Calculated properties

r2SCAN run on Cr4Si3 [Cmcm] finished: magnetic moment = 0.00 μ_B/atom